Simulation summary

Task: estimate the LDA result for tetragonal Bi3Hg4Cs in P4/mmm (remark: doubtful).
Answer: density of states N(E) averaged over approximately EF ± 0.2 eV 0.487 states/eV per atom

Q: What does r²SCAN give for NiAl2Cu3 in Pmmm?
A: The density of states N(E) averaged over approximately EF ± 0.2 eV is 0.281 states/eV per atom, the GH is 64.15 GPa, the isotropic Young's modulus in the Voigt–Reuss–Hill (VRH) scheme is 169.7 GPa, the Poisson's ratio (Voigt–Reuss–Hill average) is 0.322, the polycrystalline longitudinal sound velocity is 5.909 km/s and the polycrystalline shear wave velocity is 3.025 km/s.

Task: estimate the OFR2 result for monoclinic BiNb2O6 in C2/m.
Answer: density of states N(E) averaged over approximately EF ± 0.2 eV 0.434 states/eV per atom

Task: estimate the BLYP result for tetragonal Al3Au4La in P4/mmm.
Answer: density of states N(E) averaged over approximately EF ± 0.2 eV 0.540 states/eV per atom

Task: estimate the v2-sregTM result for rhombohedral Pt2Ge3Se5 in R-3m (remark: doubtful).
Answer: density of states N(E) averaged over approximately EF ± 0.2 eV 0.447 states/eV per atom

Q: What does PBEsol give for tetragonal NiCaO2 in P4/mmm (at 4 GPa)?
A: The density of states N(E) averaged over approximately EF ± 0.2 eV is 0.587 states/eV per atom, the average Fermi velocity is 2.479 10⁵ m/s, the spin polarization ratio near the Fermi energy is -48.85 % and the largest atomic spin magnetic moment is 0.334 μB.

Task: estimate the AM05+SOC result for rhombohedral VHf2S6 in R-3 (remark: doubtful).
Answer: density of states N(E) averaged over approximately EF ± 0.2 eV 0.508 states/eV per atom

Q: What does r²SCAN give for rhombohedral CuCeO3 in R-3c?
A: The density of states N(E) averaged over approximately EF ± 0.2 eV is 0.554 states/eV per atom.

Task: estimate the vdW-DF2 result for tetragonal ZnIr3V2 in P4/mmm (at 4.5 GPa).
Answer: density of states N(E) averaged over approximately EF ± 0.2 eV 1.044 states/eV per atom

Task: estimate the PBEsol result for monoclinic InZr2Se4 in P2/m.
Answer: density of states N(E) averaged over approximately EF ± 0.2 eV 0.348 states/eV per atom

Task: estimate the r²SCAN result for orthorhombic GaV3C in Cmcm (at 1.5 GPa).
Answer: density of states N(E) averaged over approximately EF ± 0.2 eV 0.570 states/eV per atom

Q: What does PBEsol give for Co3NiAl2 in Cm (+1.6% biaxial strain in the (100) plane, other dimensions held)?
A: The density of states N(E) averaged over approximately EF ± 0.2 eV is 1.100 states/eV per atom, the spin polarization ratio near the Fermi energy is -44.17 %, the largest atomic spin magnetic moment is 1.185 μB, the E_strain is 6.211 meV per atom and the ⟨σ∥⟩ (tension positive) is 5.343 GPa.